r2SCAN+D3(BJ) run on rock-salt ThC (Fm-3m), P substituting for C, 1 in 16 finished: density of states within about 0.4 eV of the Fermi energy = 0.407 states/eV per atom
r²SCAN run on CoPt4Ni3Si8 (Pm, #6), neutral cobalt-on-platinum antisite (site 4 of 4), supercell of 32 atoms finished: density of states within about 0.4 eV of the Fermi energy = 0.253 states/eV per atom
HSE06 run on Sn2Si7C (R3m, #160), nitrogen-on-carbon substitution, 1 out of 4 finished: density of states within about 0.4 eV of the Fermi energy = 0.096 states/eV per atom
r²SCAN run on Nb4W2Mo3 (P-3m1, #164) (remark: doubtful: the average over energy may be far from the value at the Fermi level itself, and can even change the other way) finished: density of states within about 0.4 eV of the Fermi energy = 0.558 states/eV per atom
HISS run on CaPt7Sb2P2 (I4/mmm, #139), lead-on-antimony substitution, 1 out of 4 finished: density of states within about 0.4 eV of the Fermi energy = 0.287 states/eV per atom
r²SCAN run on MnP-type palladium monosilicide, magnesium-on-palladium substitution, 1 out of 16 finished: density of states within about 0.4 eV of the Fermi energy = 0.286 states/eV per atom
LDA run on W2V2S5Se3 (P3m1, #156) finished: density of states within about 0.4 eV of the Fermi energy = 0.355 states/eV per atom, DOS spin polarization near EF = -7.59 %, highest spin magnetic moment among all atomic sites = 0.634 Bohr magnetons
HSEsol run on WMoIrRh (Pmmm, #47) finished: density of states within about 0.4 eV of the Fermi energy = 0.387 states/eV per atom
HSE06 run on Mg5In (Cmmm, #65), neutral magnesium-on-indium antisite, supercell of 36 atoms finished: density of states within about 0.4 eV of the Fermi energy = 0.393 states/eV per atom
HSE06 run on MgNi2AuN (P4/mmm), As substituting for N, 25% As finished: density of states within about 0.4 eV of the Fermi energy = 0.283 states/eV per atom
GFN1-xTB (tight binding) run on Ti3InS6 (R-3, #148), nickel-on-indium substitution, 1 out of 4 finished: density of states within about 0.4 eV of the Fermi energy = 2.046 states/eV per atom
optB88-vdW run on beta-molybdenum diboride (R-3m, #166), vanadium-on-molybdenum substitution, 1 out of 8 finished: density of states within about 0.4 eV of the Fermi energy = 0.320 states/eV per atom
r2SCAN+rVV10 run on TiTaV2O6 (R3), neutral Li interstitial, 40-atom cell finished: density of states within about 0.4 eV of the Fermi energy = 0.301 states/eV per atom, DOS spin polarization near EF = -14.72 %, M_tot per cell = 19 Bohr magnetons, highest spin magnetic moment among all atomic sites = 2.102 Bohr magnetons
r²SCAN run on FeIn2O4 (I41/amd, #141) finished: density of states within about 0.4 eV of the Fermi energy = 0.417 states/eV per atom, DOS spin polarization near EF = -93.48 %, highest spin magnetic moment among all atomic sites = 3.689 Bohr magnetons
WC run on cobalt sulfarsenide (CoAsS) (Pmn21, #31) finished: density of states within about 0.4 eV of the Fermi energy = 0.148 states/eV per atom
PBEsol run on Sr2Pd3ZnAlGa3 (Cm, #8) finished: density of states within about 0.4 eV of the Fermi energy = 0.521 states/eV per atom, enthalpy of mixing ΔH_mix from the P-4m2 end members Sr2Pd3ZnGa4 and Sr2Pd3ZnAl4 = -0.508 meV atom⁻¹
r²SCAN run on Mg14YSn (Amm2, #38), cadmium-on-magnesium substitution (site 4 of 7), 1 out of 42 finished: density of states within about 0.4 eV of the Fermi energy = 0.435 states/eV per atom
PBEsol run on SrPtGa3 (I4mm, #107), zinc-on-platinum substitution, 1 out of 5 finished: density of states within about 0.4 eV of the Fermi energy = 0.407 states/eV per atom
r2SCAN+SOC run on Hf3Ti2Sb3 (P63/mcm, #193) finished: density of states within about 0.4 eV of the Fermi energy = 0.754 states/eV per atom
r²SCAN run on La5Pd2Al (Fmmm, #69), zinc-on-aluminum substitution, 1 out of 4 finished: density of states within about 0.4 eV of the Fermi energy = 1.071 states/eV per atom
LDA run on La3InC (Pm-3m, #221) finished: density of states within about 0.4 eV of the Fermi energy = 0.782 states/eV per atom
LDA run on HfNbCoSi2 (C2/m, #12), germanium-on-silicon substitution (next to 3 Co, 4 Hf, 1 Nb and 1 Si), 1 out of 12 finished: density of states within about 0.4 eV of the Fermi energy = 0.601 states/eV per atom
rev-vdW-DF2 run on ZrTiSnSe6 (P3m1, #156) finished: density of states within about 0.4 eV of the Fermi energy = 0.260 states/eV per atom
LDA run on CuAl2-type iron digermanide finished: density of states within about 0.4 eV of the Fermi energy = 0.614 states/eV per atom, DOS spin polarization near EF = -35.17 %, highest spin magnetic moment among all atomic sites = 1.112 Bohr magnetons; vs measured: ordered moment 1 μB (for Fe, 4.2 K, approximate)